DFT results

When cubic In<sub>2</sub>GaS<sub>4</sub> (Fd-3m) is calculated with r²SCAN, the formation energy per atom is -0.67 eV per atom. We ran r²SCAN on cubic InTaO<sub>3</sub> (Fd-3m) and found that its formation energy per atom is -2.44 eV per atom. When monoclinic Li<sub>2</sub>CuO<sub>3</sub> (C2/m) is calculated with r²SCAN+U, the formation energy per atom is -1.28 eV per atom. When hexagonal W<sub>15</sub>Te<sub>6</sub>Se<sub>10</sub>S<sub>14</sub> (P-6) is calculated with r²SCAN+rVV10, the formation energy per atom is -0.63 eV per atom. We ran optB86b-vdW on monoclinic BiInS<sub>2</sub> (P2<sub>1</sub>/m) and found that its formation energy per atom is -0.45 eV per atom. In experiments on Ca3Ti2O7 (Cmc21), the formation enthalpy is -3950.5 kJ/mol, or -3.412 eV/atom (298 K). We ran r²SCAN on orthorhombic Ca<sub>3</sub>Ti<sub>2</sub>O<sub>7</sub> (Pbcn) and found that its formation energy per atom is -3.41 eV per atom. When orthorhombic Mn<sub>3</sub>Co<sub>4</sub>Ge<sub>6</sub> (Cmm2) is calculated with r²SCAN, the formation energy per atom is -0.08 eV per atom. We ran r²SCAN on rhombohedral InBO<sub>2</sub> (R3c) and found that its formation energy per atom is -1.86 eV per atom. When hexagonal Hf<sub>2</sub>HgC (P6<sub>3</sub>/mmc) is calculated with GGA-PBEsol, the formation energy per atom is -0.69 eV per atom. We ran r²SCAN on orthorhombic RbLi2I2Br (Imm2, #44) and found that its formation energy per atom is -1.60 eV per atom. We ran r²SCAN on monoclinic YZrSi<sub>2</sub>O<sub>3</sub>N<sub>3</sub> (Cc) and found that its formation energy per atom is -2.48 eV per atom. When tetragonal NaInTe<sub>2</sub> (I4/mcm) is calculated with r²SCAN+rVV10, the formation energy per atom is -0.73 eV per atom. When tetragonal MnNi<sub>2</sub> (I4<sub>1</sub>/amd) is calculated with r²SCAN, the formation energy per atom is -0.19 eV per atom. We ran r²SCAN+rVV10 on orthorhombic ordered Hg<sub>0.25</sub>Zn<sub>0.75</sub>Se (Pmn2<sub>1</sub>) and found that its formation energy per atom is -0.67 eV per atom. We ran r²SCAN on orthorhombic Ba<sub>3</sub>ScN<sub>3</sub> (Pnma) and found that its formation energy per atom is -0.95 eV per atom. When trigonal Bi<sub>2</sub>Ti<sub>3</sub>O<sub>9</sub> (P3c1) is calculated with r²SCANh, the formation energy per atom is -2.56 eV per atom. When rhombohedral AuSiAs (R3m) is calculated with HSE06+D3, the formation energy per atom is -0.02 eV per atom. We ran r²SCAN+rVV10 on CuAl3O2N2 (P-3m1) and found that its formation energy per atom is -1.94 eV per atom. When trigonal Li<sub>2</sub>MgHf<sub>6</sub>Zr<sub>3</sub>N<sub>12</sub> (P-3m1) is calculated with r²SCAN, the formation energy per atom is -1.81 eV per atom. We ran r²SCAN+U on trigonal Hg<sub>3</sub>VO<sub>4</sub> (P-3) and found that its formation energy per atom is -1.21 eV per atom. When SbAsSe3 (P21/c) is calculated with r²SCAN+rVV10, the formation energy per atom is -0.19 eV per atom. We ran r²SCAN on orthorhombic ordered Cd<sub>0.5</sub>Zn<sub>0.5</sub>Sb (Pca2<sub>1</sub>) and found that its formation energy per atom is -0.09 eV per atom. When trigonal Sc<sub>2</sub>Mg<sub>3</sub>Ga<sub>2</sub>B<sub>8</sub> (P-3m1) is calculated with r²SCAN, the formation energy per atom is -0.32 eV per atom. When TaON (Pca21) is calculated with r²SCANh, the formation energy per atom is -2.14 eV per atom. When tetragonal ordered Sn<sub>0.125</sub>Ge<sub>0.5</sub>Si<sub>0.375</sub> (I-42m) is calculated with r²SCAN, the formation energy per atom is 0.04 eV per atom. We ran r²SCAN+D4 on BiAsO2S (P21/c) and found that its formation energy per atom is -0.99 eV per atom. We ran r²SCAN+U on orthorhombic NiGeO<sub>3</sub> (Pnma) and found that its formation energy per atom is -1.65 eV per atom. We ran r²SCAN on pyrite-type SnN<sub>2</sub> and found that its formation energy per atom is 0.35 eV per atom. When trigonal K<sub>3</sub>Bi<sub>2</sub>InS<sub>6</sub> (P-3m1) is calculated with r²SCAN+rVV10, the formation energy per atom is -1.01 eV per atom. When monoclinic MgCdZn<sub>2</sub>Sb<sub>4</sub> (P2<sub>1</sub>) is calculated with r²SCAN, the formation energy per atom is -0.15 eV per atom. When rhombohedral TlGaF<sub>6</sub> (R-3) is calculated with r²SCAN, the formation energy per atom is -2.44 eV per atom. When V4C7S8 (P-3) is calculated with r²SCAN, the formation energy per atom is -0.64 eV per atom.